Q: What does HSE give for P on Si's site next to interstitial N in 4H-SiC (space group P63mc) (4H polytype, charge +1, spin 1/2, on the quasi-cubic site of Si, about C1 symmetry, nucleus: P with 4 C at 1.73 to 1.82 Å, part of the defect, 1.73 Å from the atom with the most spin)?
A: The spin density integrated over the atom's Voronoi cell is 0.013 electrons, the Ns↑ − Ns↓ in the atom's PAW sphere is -0.004 electrons, the PAW-sphere p spin population of the atom is -0.017 electrons and the Nd↑ − Nd↓ in the atom's PAW sphere is 0.024 electrons.

Task: estimate the LAK on r2SCAN geometries result for InGaZnO4:Zr (R3m, 11.1% substitution on the In site, [Zr] = 1.4×10²¹ cm⁻³) (crystal with separate Ga and Zn layers, neutral dopants in a periodic supercell, undoped r2SCAN lattice parameters, without SOC) (remark: not checked against measurements).
Answer: EF relative to the CB edge 1.249 eV

Q: What does r2SCAN+rVV10 give for a shorted capacitor of wurtzite AlN (0001) between N-ended MoN(0001) electrodes (8 cation planes thick, NiAs-type MoN strained to fit the film, abrupt single-domain model, planes counted from the interface that the polarization points away from) (remark: not checked against measurements; an electrode reconstructed)?
A: The DOS at the Fermi level in cation layer 7 is 0.0035 per eV per cation and the DOS at the Fermi level in cation layer 8 is 0.0076 per eV per cation.

Q: What does rev-vdW-DF2 give for Al(N(CH3)2)2(acac)* → Al(N(CH3)2)(acac)* + N(CH3)2* on the Al/Sc-terminated Al3Sc(111) surface (acac: acetylacetonate) (remark: this method missed its lab check)?
A: The forward barrier Ea,fwd, referenced to the adsorbed reactant is 0.87 eV and the ETS − E(gas-phase reactant) is -1.16 eV.

Task: estimate the optB86b-vdW result for a 5-layer stack of MoS2 in AbA CaC AbA BaB AbA stacking (sites lettered from the bottom, anions in capitals) (remark: not checked against measurements).
Answer: lattice const. (fixed to the 1L value) 3.161 Å, interlayer binding energy per interface 25.28 meV/Å^2, electrostatic potential jump from the vacuum below to the vacuum above -0.2 mV and perpendicular 2D polarization P⊥ (positive from bottom to top) -0.002 pC/m

Q: What does optB88-vdW//rev-vdW-DF2 give for the reaction tmm* → CH2C(CH)CH2* + H* on Si-terminated tetragonal MoSi2(112) (tmm: trimethylenemethane) (remark: not checked against measurements)?
A: The reaction energy with each species adsorbed separately is 0.15 eV.

Q: What does ωB97M-V//PBE0-D3(BJ) give for the gas-phase reaction Nb(NMe2)5 → Nb(NMe2)4 + NMe2 (remark: not checked against measurements)?
A: The BDE at 298 K is 206.8 kJ mol⁻¹, the reaction Gibbs free energy at 298 K and 1 bar is 142 kJ mol⁻¹, the reaction Gibbs free energy at 500 K and 1 bar is 102 kJ mol⁻¹ and the reaction Gibbs free energy at 700 K and 1 bar is 63 kJ mol⁻¹.

Task: estimate the LAK with a full core hole on r2SCAN geometries result for an O atom (neighbours Zn at 1.99 Å (which has 4 O), In at 2.12 Å (5 O), In at 2.16 Å (5 O)) in a-InGaZnO (In:Ga:Zn = 5:1:6) (quenched sample no. 2, free of defects, convolved with a 1 eV broadening function, energies calibrated on the observed peak of ZnO) (remark: such values missed their lab check; a learned potential made the glass).
Answer: E_onset (O K-edge, σ = 0.25 Mb) 530.96 eV, E_centroid (O K-edge XAS, 528–548 eV) 538.18 eV, O K-edge XANES peak energy (peak 1 of 3) 532.5 eV, energy of the 2nd of 3 maxima in the oxygen K-edge X-ray absorption spectrum 538.9 eV and energy position of peak 3 of 3 in the O K-edge absorption spectrum 542.1 eV

Task: estimate the r²SCAN result for the bound O–vacancy pair, with the vacancy on the Al site, in Ni-Al compound NiAl (space group Pm-3m) (O coordinated by 4 Al and 1 Ni, one Ni displaced from its site onto the Al sublattice, vacancy formation energy included, O from H2O with H2 as by-product, removed Al referenced to elemental Al) (remark: not checked against measurements).
Answer: energy of solution ΔE_sol (ZPE not included) 2.70 eV and ZPE-corrected solution energy 2.46 eV

Task: estimate the PBEsol ΔSCF on r2SCAN+rVV10 geometries result for an N atom (bonded to 2 C, and to Ru of the surface) of intact adsorbed pyridine on 0.25 ML O(hcp)/Ru(0001)-(2×2) (surface coverage 0.99 nm⁻²) (remark: not checked against measurements).
Answer: core-level N 1s binding-energy shift (relative to N bonded to 2 C in gaseous pyridine, after adding the adsorbate-free surface's work function) -0.07 eV

Q: What does transition-state theory on rev-vdW-DF2//r2SCAN+rVV10 give for tricarbonyl(trimethylenemethane)ruthenium adsorbed on a full inhibitor layer of butylamine (bound by BuNH2 → C4H11N*; 1.7 per nm²), less one molecule per cell, on amorphous Si3N4 with 4.3 NH2 and 4.3 NH per nm² (1.16 nm² cell, gas at 10 Pa) (remark: not checked against measurements; one patch of a glass that a learned potential made; the slab has a lower form; with estimated vibrations)?
A: The log10 of the equilibrium site occupancy (fraction of sites) by the intact molecule at 250 °C, neglecting reactions is -8.4.

Task: estimate the RPBE//rev-vdW-DF2 result for the step in which adsorbed CH3C(CH2)O and adsorbed O react to give adsorbed CH3C(CH)O and adsorbed OH on Mo(110).
Answer: barrier height from the separately adsorbed reactants 1.43 eV

Task: estimate the HSE06 on r2SCAN geometries result for a Zn atom (bonded to 3 O and 1 H; to 3 O without the defect; 1.73 Å from the defect) at interstitial H (charge -1; as H on metal; nearest metals Zn at 1.6 Å, Zn at 1.7 Å, Zn at 3.2 Å, Zn at 3.2 Å and Zn at 3.2 Å) in amorphous Ga-Zn-O with Ga:Zn = 1:5 (remark: such values missed their lab check; a learned potential made the glass; usually not the lowest form at this charge).
Answer: C_Q (e²qQ/h) of ⁶⁷Zn -20.8 MHz

Q: What does r²SCAN give for an O atom (bonded to 1 In, 1 Ga and 1 Zn; 3.61 Å from the defect) at interstitial H (charge +1; as a hydroxyl; nearest metals Ga at 2.3 Å, Zn at 2.4 Å, Ga at 2.8 Å, In at 3.1 Å and Zn at 3.2 Å) in a-InGaZnO (In:Ga:Zn = 4:2:3) (remark: not checked against measurements; a learned potential made the glass; without the cell's charged background, about 0.2 eV higher per unit of positive charge; with the core hole its sign may differ)?
A: The initial-state ΔBE(O 1s) vs. the O mean in the defect-free film is -0.08 eV and the initial-state oxygen 1s core-electron binding energy minus that of the same atom without the defect is 0.01 eV.

Task: estimate the r2SCAN+rVV10 result for the reaction Hf(NMe2)4 → Hf(NMe2)3* + NMe2* (Hf(NMe2)4 = tetrakis(dimethylamido)hafnium) at a full inhibitor layer of 3-hexyne (bound by hexyne → C6H9* + ½ H2; 2.7 per nm²), less one molecule per cell, on clean Cu(111) (surface cell area 1.48 nm²) (remark: an unconfirmed saddle; the inhibitors move aside, over an unknown barrier).
Answer: Hf–N distance between the reacting atoms in the transition state 3.44 Å, Hf–Cu distance between the reacting atoms in the transition state 3.08 Å and N–Cu distance between the reacting atoms in the transition state 1.90 Å

Task: estimate the r²SCAN result for an O atom (bonded to 3 In; 2.37 Å from the defect) at an O vacancy holding two H (charge 0; as two H on metals; the missing O was bonded to 4 In; nearest metals In at 2.0 Å, In at 2.1 Å, In at 2.9 Å, In at 3.2 Å and In at 3.6 Å) in In2O3 in the amorphous state (remark: not checked against measurements; a learned potential made the glass; the structure isn't a minimum in HSE06; with the core hole its sign may differ).
Answer: initial-state ΔBE(O 1s) vs. the O mean in the defect-free film -0.04 eV and initial-state oxygen 1s core-electron binding energy minus that of the same atom without the defect 0.06 eV